formula & case & theory & remark & result \\
\hline
Zr(CH3O)(MeCp)2 adsorbed on Al-terminated D023-ZrAl3(110) & - & optB88-vdW//rev-vdW-DF2 & the same calculation in rev-vdW-DF2 missed its lab check; some starts fell apart, so it may be short-lived & formation energy ΔE$_{f}$ with respect to solid zirconium and gaseous CH$_{4}$, H$_{2}$O and H$_{2}$ 8.52 eV \\
V_In near the In$_{0.5}$Ga$_{0.5}$As/InP(001) interface, with the In$_{0.5}$Ga$_{0.5}$As pseudomorphic & 0.8 Å into the InP from interface 1, at a site bonded to 2 As + 2 P, Fermi level at the VBM of In0.5Ga0.5As, against tetragonal In & r2SCAN & one site in one model; the defect moves or rebonds away from this site; not converged with the cell's size; not checked against measurements & formation energy, charge state +1 3.15 eV \\
HfCp2Cl adsorbed on Hf/N-terminated HfN(100) & - & optB88-vdW//rev-vdW-DF2 & the same calculation in rev-vdW-DF2 missed its lab check & formation energy ΔE$_{f}$ with respect to solid hafnium and gaseous CH$_{4}$, HCl and H$_{2}$ 6.04 eV \\
ring fragment cyclo[CH$_{2}$CH$_{2}$CH$_{2}$CH$_{2}$CH] adsorbed on the Al-terminated Ni$_{2}$Al$_{3}$(10$\bar{1}$1) facet & - & r²SCAN+rVV10//rev-vdW-DF2 & the same calculation in rev-vdW-DF2 missed its lab check & formation energy referenced to gas-phase CH$_{4}$ and H$_{2}$ 3.46 eV \\
atomic H adsorbed on Ni-terminated δ-Ni2Si(100) (axes b < a < c) precovered with 5.7 CO per nm² & 1.05 nm² cell & optB88-vdW//rev-vdW-DF2 & the same calculation in rev-vdW-DF2 missed its lab check on clean surfaces & formation energy relative to H$_{2}$(g) -0.13 eV; ΔΔE_ads vs. clean surface (positive = weaker binding) 0.08 eV \\
SiH$_{3}$SiHSiH$_{3}$/Si-terminated Mo$_{3}$Si(110) with an I precoverage of 5.9 nm⁻² & in-plane cell area 1.35 nm² & r²SCAN+rVV10//rev-vdW-DF2 & the same calculation in rev-vdW-DF2 missed its lab check on clean surfaces; an adsorbate has partly split & formation energy referenced to gas-phase SiH$_{4}$ and H$_{2}$ 0.62 eV; ΔΔE_ads vs. clean surface (positive = weaker binding) 2.83 eV \\
Ti(CH3)Cp adsorbed on Si/Ti-terminated Ti5Si3(0001) & - & rev-vdW-DF2 & this method missed its lab check; the program warned about an electronic state & formation energy, ΔE$_{form}$, using solid Ti, CH$_{4}$ gas and H$_{2}$ gas as references 3.27 eV \\
single N atom adsorbed on Rh(111) with 1.3 preadsorbed hexafluoroacetylacetonate ligands per nm² & 1.57 nm² cell, hfac: hexafluoroacetylacetonate & optB88-vdW//rev-vdW-DF2 & the same calculation in rev-vdW-DF2 missed its lab check on clean surfaces & formation energy referenced to gas-phase NH$_{3}$ and H$_{2}$ 0.39 eV \\